First-principles data

otherwise H-passivated Si(110) surface, reaction Cl* + H* → HCl(g) (recombinative desorption) at two top atoms that surface each other across a trough (Si-Cl and Ge-H), 1.25 nm² surface cell
functional: rev-vdW-DF2//r2SCAN+rVV10
remark: r2SCAN+rVV10 missed its lab check on barriers
activation barrier: 2.45 eV
reverse barrier (from the adsorbed products): -0.08 eV
overall barrier (largest rise from any state to a later one, desorption included): 2.75 eV

Si(100)-(2×1) passivated with one H per dimer atom (two per dimer), etch step (*Ge)2(*GeH)SiF + HF(g) → (*Ge)2SiF2 + *GeH2 (HF breaking the Si-Ge dimer bond; Ge in place of three of the site's Si neighbours), 1.18 nm² surface cell
functional: HSE06-D3(BJ)//r2SCAN+rVV10
remark: r2SCAN+rVV10 missed its lab check on barriers
activation barrier (from the adsorbed state): 1.43 eV
transition-state energy (relative to the separated reactants): 1.17 eV
reverse barrier: 2.42 eV

slab of AlN(0001) passivated with NH₂ on ¾ of its uppermost Al atoms and NH₃ on the remaining ¼, etch step *Al + *NH2 + HCl(g) + H2O(g) → *Al-Cl + H2O(g) + NH3(g) (HCl turning NH2 into NH3, with H2O as the proton's relay), 1.00 nm² surface cell
functional: ωB97M-V//r2SCAN+rVV10
remark: not checked against measurements; the polar slab has an unscreened field
activation barrier (from an intermediate): 1.28 eV
transition-state energy (relative to the separated reactants): -0.36 eV
reverse barrier (from the adsorbed products): 1.40 eV

H-covered 4H-SiC(0001̄), reaction NH3(g) + H* → NH2* + H2(g) (exchange with a surface group; the two bonds swap partners) at a surface C atom, 0.98 nm² surface cell
functional: rev-vdW-DF2//r2SCAN+rVV10
remark: not checked against measurements
activation barrier (from the adsorbed state): 4.54 eV
transition-state energy (relative to the separated reactants): 4.42 eV
reverse barrier (from the adsorbed products): 3.37 eV
overall barrier (largest rise from any state to a later one, desorption included): 4.54 eV